First-principles data

[HSE06] interstitial H near the interface of HfO2/SiO2 on Si0.75Ge0.25(001) strained to Si, 0.6 Å into the amorphous SiO2 from interface 4, the lower (001) face of Si0.75Ge0.25 against SiO2, bonded to 2 Si at charge +1, bonded to 1 Si at charge -1, Fermi level at the VBM of Si0.75Ge0.25, against H2 molecules (remark: one site in one model; a lower state of another sort isn't counted; not checked against measurements): ΔE_f, charge state 0 = 1.04 eV
[r²SCAN+rVV10] Si0.5Ge0.5(100)-(2×1), with one H on each dimer atom, etch step (*Ge)2(*SiH)GeH + H2O2(g) → (*Ge)(*SiH)GeH(OH) + *Ge(OH) (H2O2 breaking the Ge-Ge back bond), 1.22 nm² cell (remark: this method missed its lab check on barriers; a higher saddle may lie on the way; a lower path may exist; a structure isn't fully relaxed; one random arrangement of the alloy; other bonds change too; the etchant has already bound at the start; the saddle may be that of another motion): ΔE‡ from an intermediate = 3.83 eV, TS energy relative to separated reactants = 0.32 eV
[r2SCAN] MoSi₂ (molybdenum disilicide) (space group #139), free-standing (110) slab, 1.81 nm thick,, 8 atomic layers, 300 K, current along [1-10] (remark: not checked against measurements): ballistic conductance normalised to width = 6.19 G₀/nm, Sharvin conductance per unit cross section G_Sh/A = 0.264 ×10¹⁵ S/m², (G_bal/A)/(G_bal/A)_bulk = 2.35, bulk-normalized conductivity (CRTA, same τ as bulk) = 1.35
[optB88-vdW//rev-vdW-DF2] CCHCH₂CCCHCHC* dissociation into CCH₂CHC* and CCHCHC* on Ru(0001) (remark: not checked against measurements): reaction energy for separately adsorbed reactants and products = -0.45 eV
[rev-vdW-DF2] breakdown of Ti(NH₂)Br₂ already adsorbed on N/Ti-terminated TiN(100) into TiBr₂* and NH₂* (remark: this method puts whole depositions too far uphill): reaction energy for separately adsorbed reactants and products = 1.22 eV
[rev-vdW-DF2//r²SCAN+rVV10] InMe3 adsorbed on bare bixbyite In2O3(111), coverage 0.56 per nm², intact (remark: not checked against measurements; at best metastable, as a reacted form is lower in r2SCAN+rVV10): adsorption energy E_ads (negative = exothermic) = -1.22 eV
[PBEsol] Cu (space group Fm-3m), Cd on Cu's site (remark: this method missed its lab check): ΔE^f (hydrostatic, ΔV/V_0 = -1.5%) = 130 meV, ΔE^f (hydrostatic, ΔV/V_0 = +1.5%) = -124 meV, formation energy shift under -2% in-plane biaxial strain on (111) = 224 meV, formation energy shift under +2% in-plane biaxial strain on (111) = -212 meV, formation energy change ΔE_form (uniaxial stress ∥ [100], -1% strain) = 14 meV, formation energy change ΔE_form (uniaxial stress ∥ [100], +1% strain) = -16 meV
[rev-vdW-DF2] β-Si₃N₄(0001) with surface densities of 6.0 nm⁻² for NH₂ and 6.0 nm⁻² for NH, band of the umbrella of CH3 bonded to N (mixed with the antisymmetric deformation of CH3 bonded to Si; 2 modes per cell) at the reacting site after the step N-H* + SiMe2(NMe2)2 → N-SiMe2(NMe2)* + HNMe2, 1.5 nm² cell (remark: such values missed their lab check in r2SCAN+rVV10; the product may have lower forms): harmonic vibrational frequency (intensity-weighted average) = 1409 1/cm